Formula & Space group & Case & Theory & Result \\
\hline
PtPdZn2 & Pmmm & +2% biaxial strain in the (001) plane, other dimensions held & WC & density of states at the Fermi level 0.201 states/eV per atom; mean Fermi velocity 11.04 10⁵ m/s; energy relative to the unstrained cell 13.86 meV/atom; mean in-plane stress, positive in tension 7.191 GPa \\
MnCoOS & Cm & - & DFT-PBE & volume 14 Å³ per atom \\
Na₂KInF₆ & Fm-3m, no. 225 & - & DFT-PBEsol & electron effective mass 0.60 electron masses \\
Cd₆SSe₅ & Cm, no. 8 & - & DFT-PBE & formation energy -0.6 eV per atom \\